Calculated properties

According to HSE06, ordered BeSn0.5Ge0.5P2 (I-4, #82) has a calculated least direct gap of 1.83 eV, a calculated band gap with spin-orbit coupling of 1.58 eV, a density of 3.73 g/cm³ and an energy above competing phases of 18 meV/atom.

According to HSE06, NaRhSe2 (P-3m1, #164) has a calculated least direct gap of 1.81 eV and a calculated band gap with spin-orbit coupling of 1.49 eV.

According to HSE06, ordered CuGaTe1.5S0.5 (C2, #5) has a calculated least direct gap of 1.42 eV and a calculated band gap with spin-orbit coupling of 1.27 eV.

At the HSE06 level, Au2O4Sr (I4_1/a, #88) shows a calculated least direct gap of 3.30 eV.

At the HSE06 level, copper chromium selenophosphate (C2/c, #15) shows a calculated least direct gap of 1.64 eV.

According to r2SCAN+U, Y2Mn2O7 (Fd-3m) has a calculated least direct gap of 1.79 eV.

According to HSE06, Cu2Te4Tl2Zr (C2/m, #12) has a calculated least direct gap of 0.18 eV and a calculated band gap with spin-orbit coupling of 0.00 eV.

According to HSE06, K2O8Se2Sn (R-3m, #166) has a calculated least direct gap of 4.83 eV and a calculated band gap with spin-orbit coupling of 4.37 eV.